Computed values

- amorphous InZnO_x (In/Zn = 1/3), O atom (bonded to 1 In and 3 Zn; 3.44 Å from the defect) at an O vacancy (charge 0; the missing O was bonded to 4 Zn; nearest metals Zn at 1.6 Å, Zn at 1.8 Å, Zn at 1.9 Å, Zn at 2.1 Å and Zn at 3.5 Å): r²SCAN (remark: such values missed their lab check; a learned potential made the glass) oxygen-17 quadrupolar coupling C_Q -2.30 MHz, electric-field-gradient (EFG) asymmetry η 0.50
- amorphous indium gallium zinc oxide with an atomic ratio of In:Ga:Zn = 1:2:1, O atom (bonded to 1 In, 1 Ga and 1 Zn; 3.16 Å from the defect) at interstitial H (charge -1; as H on metal; nearest metals Zn at 1.6 Å, Zn at 1.8 Å, Zn at 2.9 Å, In at 3.3 Å and Ga at 3.5 Å): r²SCAN (remark: such values missed their lab check; a learned potential made the glass; usually not the lowest form at this charge; includes a lasting rearrangement of the glass) oxygen-17 quadrupolar coupling C_Q 5.45 MHz, electric-field-gradient (EFG) asymmetry η 0.35
- amorphous indium gallium zinc oxide with an atomic ratio of In:Ga:Zn = 1:4:1, O atom (bonded to 3 Ga; 3.97 Å from the defect) at interstitial H (charge -1; as H on metal; nearest metals Ga at 1.6 Å, Ga at 1.8 Å, Zn at 2.8 Å, Ga at 3.1 Å and In at 3.2 Å): HSE06 on r2SCAN geometries (remark: such values missed their lab check; a learned potential made the glass; usually not the lowest form at this charge) oxygen-17 quadrupolar coupling C_Q 6.58 MHz
- amorphous indium gallium zinc oxide with an atomic ratio of In:Ga:Zn = 2:3:1, O atom (bonded to 1 In and 2 Ga; 3.22 Å from the defect) at an O vacancy with one H 2.1 Å away (charge -1; as H on metal; the missing O was bonded to 1 In and 2 Ga; the metals nearest to the vacant site are Ga at 1.6 Å, Ga at 1.6 Å, In at 2.3 Å, Ga at 3.5 Å and Ga at 3.8 Å): HSE06 on r2SCAN geometries (remark: such values missed their lab check; a learned potential made the glass; metals trap two of the electrons, and in HSE06 such forms are almost never as stable as charge +1) oxygen-17 quadrupolar coupling C_Q 6.37 MHz
- InGaZnO4 (amorphous, low density, 5.53 g/cm³), O atom (bonded to 1 In, 1 Ga and 1 Zn; 3.32 Å from the defect) at an O vacancy (charge 0; the missing O was bonded to 2 In and 2 Ga; nearest metals Ga at 1.8 Å, In at 1.9 Å, Ga at 2.4 Å, In at 2.6 Å and Ga at 3.4 Å): r²SCAN (remark: such values missed their lab check; a learned potential made the glass) oxygen-17 quadrupolar coupling C_Q 5.33 MHz, electric-field-gradient (EFG) asymmetry η 0.43
- amorphous In-Zn oxide (In:Zn = 1:5), O atom (bonded to 1 In and 3 Zn; 3.10 Å from the defect) at an O vacancy (charge +2; the missing O was bonded to 4 Zn; nearest metals Zn at 1.9 Å, Zn at 2.0 Å, Zn at 2.1 Å, Zn at 2.9 Å and Zn at 3.3 Å): LAK on r2SCAN geometries (remark: such values missed their lab check; a learned potential made the glass) oxygen-17 quadrupolar coupling C_Q 1.04 MHz
- amorphous InGaO_x (In/Ga = 2/1), O atom (bonded to 3 In; 2.86 Å from the defect) at an O vacancy (charge +2; the missing O was bonded to 2 In and 1 Ga; nearest metals Ga at 2.0 Å, In at 2.2 Å, In at 2.6 Å, In at 3.0 Å and Ga at 3.4 Å): LAK on r2SCAN geometries (remark: such values missed their lab check; a learned potential made the glass) oxygen-17 quadrupolar coupling C_Q 3.51 MHz
- amorphous InGaO_x (In/Ga = 1/5), O atom (bonded to 2 Ga; 3.57 Å from the defect) at interstitial H (charge +1; as a hydroxyl; nearest metals Ga at 2.5 Å, In at 2.6 Å, Ga at 2.6 Å, Ga at 2.7 Å and In at 2.8 Å): HSE06 on r2SCAN geometries (remark: such values missed their lab check; a learned potential made the glass; the sign means little, as η is near 1) oxygen-17 quadrupolar coupling C_Q -5.09 MHz